Computed values

Calculations on the (001) face of TiVGe in P4/nmm, No. 129 (7.0 Å thick film) with PBEsol yield a work function of 3.37 eV. Calculations on the (11-20) face of SrPdSb in P-6m2, No. 187 (6.8 Å thick film) with r²SCAN+D3(BJ)-ATM+SOC yield a work function of 3.82 eV. Calculations on the (001) face of ScCr2Te4 in C2/m, No. 12 (6.1 Å thick film) with PBEsol yield a work function of 4.99 eV. With EV93, we obtain for the (001) surface of MgAgBi in P4/nmm (13.7 Å film) (remark: doubtful) a work function of 3.28 eV. Calculations on an isolated sheet of NbWS2Te2 with PBEsol yield a work function of 4.93 eV. Calculations on the (100) face of ordered InAs0.5Sb0.5 in P4/nmm, No. 129 (5.7 Å thick film) with r2SCAN yield a work function of 4.45 eV. Calculations on the (100) face of PtTe5 in Cmmm, No. 65 (6.2 Å thick film) with r2SCAN (remark: doubtful) yield a work function of 4.96 eV. With r²SCAN+rVV10, we obtain for Sn incorporated on the Bi sublattice in a sheet of SiBiTe3 (substituted fraction x = 1/6) (remark: doubtful) a work function of 5.01 eV.